Simulation summary

With r2SCAN ΔSCF, we obtain for an O atom (neighbours Ga at 1.86 Å (which has 5 O), Zn at 2.05 Å (4 O), In at 2.14 Å (5 O), In at 2.30 Å (6 O); 2.92 Å from the defect) at an O vacancy holding two H (charge 0; as two H on metals; the missing O was bonded to 2 In and 2 Ga; nearest metals Ga at 1.6 Å, Ga at 1.9 Å, In at 2.9 Å, In at 3.4 Å and In at 3.5 Å) in a-InGaZnO (In:Ga:Zn = 3:2:1) (remark: not checked against measurements; a learned potential made the glass; includes a lasting rearrangement of the glass) a core-level O 1s binding-energy shift (relative to its element's mean in the defect-free film) of 1.00 eV.
Calculations on the gas-phase ligand exchange Ni(acac)2 + SiH(CH3)3 → NiH(acac) + Si(CH3)3(OC(CH3)(CHC(CH3)(O))) (acac: acetylacetonate) with r2SCAN-D4//ωB97X-D3(BJ) (remark: not checked against measurements; a ground state's spin is unsure) yield a reaction enthalpy at 298 K of 126.3 kJ/mol.
Calculations on the ligand transfer F* + HCl → Cl* + HF, which hands Cl to a top In atom (originally bonded to 6 F) on InF3(01-12) surface (1.17 nm² cell) with HSE06-D3(BJ)//r2SCAN+rVV10 (remark: r2SCAN+rVV10 missed its lab check on barriers; a more strongly bound state lies off this path) yield an overall barrier (largest rise from any state to a later one, desorption included) of 0.61 eV.
With GGA-PBEsol, we obtain for the polar Pca2₁ phase of HfO2 with 12.5 cat.% Ce ((001) film at -2% biaxial strain, one quasi-random Hf28Ce4O64 cell, uniform polarization reversal with the polar and spacer layers swapping roles) (remark: not checked against measurements) a switching barrier of 51.7 meV per formula unit, an energy of the reversed state relative to the start, with the dopants left in place of 7.5 meV per formula unit and a spontaneous polarization (half the charge switched along c) of 53.6 μC/cm².
With HSE06 ΔSCF on r2SCAN geometries, we obtain for a vacancy of O next to interstitial H in alpha-SnO (space group P4/nmm) (charge +1, atom: O with 4 Sn at 2.19 to 2.29 Å, 2.6 Å from the defect) (remark: such values missed their lab check; the H fills the vacancy) a core-level O 1s binding-energy shift (relative to the perfect crystal) of 0.23 eV.
Calculations on a complex of a boron-for-magnesium substitution and a gallium-for-magnesium substitution (BMg–GaMg) in magnesium monoxide (space group No. 225) (charge +2, atom: O with 1 B at 1.41 Å and 4 Mg at 2.18 to 2.24 Å, 1.4 Å from the defect) with r2SCAN ΔSCF (remark: such values missed their lab check) yield a core-level O 1s binding-energy shift (relative to the perfect crystal) of 2.66 eV, an initial-state part of the O 1s shift (relative to the perfect crystal) of 2.51 eV and a final-state (screening) part of the O 1s shift (relative to the perfect crystal) of 0.15 eV.
With optB86b-vdW on r2SCAN geometries, we obtain for Ag on Ir's site in IrO2 (space group P42/mnm) (rich limits set by the pure elements or spontaneous vacancies, ignoring other compounds) (remark: not checked against measurements) a solution energy (Ir-rich, Ag from bulk Ag) of 2.71 eV and a solution energy (O-rich, Ag from bulk Ag) of -0.13 eV.
With GGA-PBEsol, we obtain for cobalt metal (space group No. 194) (in tension along [10-10], other stresses relaxed) a distance between the Co-Co neighbours that the load stretches most (at 0% tensile strain) of 2.457 Å, a distance between the Co-Co neighbours that the load stretches most (at 1% tensile strain) of 2.473 Å, a distance between the Co-Co neighbours that the load stretches most (at 2.5% tensile strain) of 2.498 Å, a distance between the Co-Co neighbours that the load stretches most (at 5% tensile strain) of 2.541 Å, a distance between the Co-Co neighbours that the load stretches most (at 7.5% tensile strain) of 2.584 Å and a distance between the Co-Co neighbours that the load stretches most (at 10% tensile strain) of 2.629 Å.
Calculations on an O atom (in C5O5W; bonded to C; 1.7 Å above the adsorbate-free surface's top heavy atom; one of 4 alike) of reacted W(CO)6 (split into C5O5W (on Ge) and CO (on Ge)) on unpassivated germanium (100) in the p(2×2) tilted-dimer structure (coverage 0.78 per nm²) with r2SCAN ΔSCF on r2SCAN+rVV10 geometries (remark: its lab check passed, but had no case like this; other products may be lower) yield a core-level O 1s binding energy (from the vacuum level of the adsorbate-free surface, calibrated to one measured line) of 537.58 eV.
Calculations on a nickel-for-germanium substitution (NiGe) in cristobalite-like germanium(IV) selenide (space group No. 122) with DD-RSH-CAM (remark: this method missed its lab check on levels) yield a zero phonon line (electron capture at charge -1) of 1.70 eV, a relaxation energy (electron capture at charge -1) of 0.54 eV, a mean phonon energy (electron capture at charge -1) of 20 meV, a lower bound on the Huang Rhys factor (electron capture at charge -1) of 26.6, a classical barrier to nonradiative capture (electron capture at charge -1) of 0.63 eV and an emission peak if radiative (electron capture at charge -1) of 1.16 eV.
With HSE06 on r2SCAN geometries, we obtain for an O atom (of a hydroxyl; neighbours Zn at 1.98 Å (which has 4 O), In at 2.17 Å (6 O), Zn at 2.19 Å (5 O); H at 1.013 Å; 1.01 Å from the defect) at interstitial H (charge +1; as a hydroxyl; nearest metals Zn at 2.4 Å, Zn at 2.5 Å, In at 2.5 Å, Ga at 2.7 Å and In at 2.7 Å) in a-InGaZnO (In:Ga:Zn = 2:1:3) (remark: such values missed their lab check; a learned potential made the glass; includes a lasting rearrangement of the glass) a quadrupole coupling C_Q of ¹⁷O of 4.80 MHz and a field-gradient asymmetry η of 0.14.
With HSE, we obtain for a germanium-for-boron substitution (GeB) in cubic boron monoarsenide (space group No. 216) (in its lowest form at each charge) (remark: a charge isn't stable at this strain; not checked against measurements) a transition level above the valence band top at a hydrostatic volume change of -1.5% (+1/0) of 1.817 eV, a transition level above the valence band top at a hydrostatic volume change of +1.5% (+1/0) of 1.836 eV, a transition level above the valence band top at -2% biaxial strain in the (001) plane (+1/0) of 1.641 eV, a transition level above the valence band top at +2% biaxial strain in the (001) plane (+1/0) of 1.564 eV, a transition level above the valence band top at -1% strain under uniaxial stress along [110] (+1/0) of 1.739 eV and a transition level above the valence band top at +1% strain under uniaxial stress along [110] (+1/0) of 1.754 eV.